DFT results

Crystal; System; Functional; Remark; Result
amorphous oxide with a metal composition of In:Ga:Zn = 10:1:1; In atom (bonded to 6 O at 2.08 to 2.46 Å), defect-free, quenched sample 1; r2SCAN; "such values missed their lab check, which had only other elements; a learned potential made the glass; the sign means little, as η is near 1"; "quadrupole coupling C_Q of ¹¹⁵In -198 MHz; field-gradient asymmetry η 0.96"
low-density a-InGaZnO₄ model with ρ = 4.75 g·cm⁻³; In atom (bonded to 5 O at 2.06 to 2.24 Å), defect-free, quenched sample 4; HSE06 on r2SCAN geometries; "such values missed their lab check, which had only other elements; a learned potential made the glass"; quadrupole coupling C_Q of ¹¹⁵In -150 MHz
amorphous In-Ga-Zn oxide (In:Ga:Zn = 2:1:1); "In atom (bonded to 5 O; 3.47 Å from the defect) at interstitial H (charge -1; as H on metal; nearest metals In at 1.9 Å, In at 1.9 Å, In at 2.9 Å, Zn at 3.3 Å and Ga at 3.4 Å)"; LAK on r2SCAN geometries; "such values missed their lab check, which had only other elements; a learned potential made the glass; usually not the lowest form at this charge; the sign means little, as η is near 1"; quadrupole coupling C_Q of ¹¹⁵In -106 MHz
amorphous form of In₂O₃; "In atom (neighbours O at 2.03, 2.10, 2.16, 2.20 and 2.25 Å; nearest metal In at 3.32 Å; 2.56 Å from the defect) at interstitial H (charge +1; as a hydroxyl; nearest metals In at 2.6 Å, In at 2.7 Å, In at 2.8 Å, In at 2.9 Å and In at 3.1 Å)"; HSE06 on r2SCAN geometries; "such values missed their lab check, which had only other elements; a learned potential made the glass"; "quadrupole coupling C_Q of ¹¹⁵In -222 MHz; field-gradient asymmetry η 0.78"